Calculated properties

Task: estimate the harmonic transition-state theory on r2SCAN+rVV10//rev-vdW-DF2 result for the reaction CCHCHCCO* → CCHCHC* + CO* on Pt(111) (remark: the same calculation in rev-vdW-DF2 missed its lab check on barriers).
Answer: log10 k_fwd (s⁻¹) at 200 °C 6.9, log10 k_fwd (s⁻¹) at 300 °C 8.0, log10 k_fwd (s⁻¹) at 400 °C 8.8 and log10 of the site-normalized backward rate constant in s⁻¹ at unit coverages, 300 °C -0.6

Q: What does harmonic transition-state theory on RPBE//rev-vdW-DF2 give for the surface reaction Ni(cyclo[CCHCHCHCH])(NO)(ads) → Ni(NO)(ads) + cyclo[CCHCHCHCH](ads) on Ni₂Al₃(101̄1) (Al termination) (remark: the surface itself rearranges; a lower path, on which other bonds change too, may exist; DFT didn't follow the whole path)?
A: The log10 k_fwd (s⁻¹) at 200 °C is -2.6, the log10 k_fwd (s⁻¹) at 300 °C is 0.2 and the log10 k_fwd (s⁻¹) at 400 °C is 2.2.